Computed values

orthorhombic C₃H₅N₃O₅Sr (Ima2) by r²SCAN+rVV10 -> mean Bader effective charge QB of Sr 1.70 e, mean Bader effective charge QB of C 1.91 e, mean Bader effective charge QB of O -1.29 e, mean Bader effective charge QB of N -1.34 e, mean Bader effective charge QB of H 0.60 e
rhombohedral Li₃Pa₃USe₈ (R3̄m) by r2SCAN meta-GGA -> worst-axis resistivity scaling figure of merit ρ0 × λ 89.1 ×10⁻¹⁶ Ω m², transport spin polarization 100 %
cubic PdPtCuIn (F4̄3m) by r2SCAN meta-GGA -> Im ε_inter at ħω = 0.5 eV 63, Im ε_inter at ħω = 0.75 eV 16, Im ε_inter at ħω = 1 eV 7.1, Im ε_inter at ħω = 1.25 eV 7.1, Im ε_inter at ħω = 1.5 eV 12, Im ε_inter at ħω = 2 eV 11
MnGe (C2/m) by r2SCAN meta-GGA -> elastic tensor component C44 58.5 GPa, elastic tensor component C55 42.6 GPa, elastic tensor component C66 49.7 GPa, elastic tensor component C15 -5.3 GPa, elastic tensor component C25 -6.8 GPa, elastic tensor component C35 33.3 GPa